[DFT (r2SCAN)] rhombohedral tungsten(III) oxide (R-3c): density of states within about 0.4 eV of the Fermi level = 0.102 states/eV per atom
[BEEF-vdW] SnGe3Se3Te (R3m), (11-20) surface, 10.1 Å film (remark: doubtful: it includes the strain energy of another functional's geometry): surface energy = 0.3 J/m2
[DFT-PBEsol] triclinic Al₃In₃PAs₅ (P1), neutral v_In (site 3 of 3), 36-atom cell, from the pure elements: formation energy = 3.2 eV
[optPBE-vdW] monoclinic MoTaSe₄ (Pm), 2D form, 3 layers: work function = 5.7 eV
[DFT-PBEsol] monoclinic Al₃GaP₂Sb₂ (Cm), (010) facet, 8.2 Å film: ionization potential = 5.2 eV
[hybrid DFT (HSE06)] tetragonal Al₃Ga₂InP₆ (P-4m2), neutral Gaᵢ, 24-atom cell, from the pure elements (remark: doubtful: it includes the strain energy of another functional's geometry): formation energy = 3.6 eV
[DFT (LDA)] monoclinic Tl₂Ag₂USe₄ (C2/m), (010) facet, 8.3 Å film (remark: doubtful: it includes the strain energy of another functional's geometry): surface energy = 0.6 J/m2
[DFT (r2SCAN)] tetragonal MoCoCaSrO₆ (I-4) (remark: doubtful: the cell and its end members may not have kept one structure): energy of mixing from Sr2CoMoO6 and Ca2CoMoO6 in the I4/m structure = 4.683 meV/atom